{"formula": "Sc2TaIr9", "sg": "P4/mmm", "xc": "r²SCAN", "ε″ (interband, 0.5 eV)": 70, "ε″ (interband, 0.75 eV)": 45, "ε″ (interband, 1 eV)": 44, "ε″ (interband, 1.25 eV)": 44, "ε″ (interband, 1.5 eV)": 26, "ε″ (interband, 2 eV)": 25}